First-principles data

[optB88-vdW//r²SCAN+rVV10] clean Mo(110) surface, reaction Mo(cht)(CO)3 → Mo(cht)(CO)2* + CO* (Mo(cht)(CO)3 = tricarbonyl(cycloheptatriene)molybdenum), 1.12 nm² of surface per supercell (remark: r2SCAN+rVV10 missed its lab check on barriers; a higher saddle may lie on the way; the adsorbed molecule has a nearly broken bond): activation barrier (from the adsorbed state) = 0.30 eV
[r²SCAN+rVV10] α-cristobalite SiO2(101) with 4.9 single silanols per nm², reaction O-Hf(OMe)3* + H2S → O-Hf(OMe)2(SH)* + MeOH (co-reactant's ligand exchange; following O-H* + Hf(OMe)4 → O-Hf(OMe)3* + MeOH; the grafted Hf is bonded to one O and one OH of the surface), 1.63 nm² cell (remark: this method missed its lab check on barriers): activation barrier (from the adsorbed state) = 0.21 eV, transition-state energy (relative to the separated reactants) = -0.27 eV, reverse barrier (from the adsorbed products) = 0.32 eV, overall barrier (largest rise from any state to a later one, desorption included) = 0.89 eV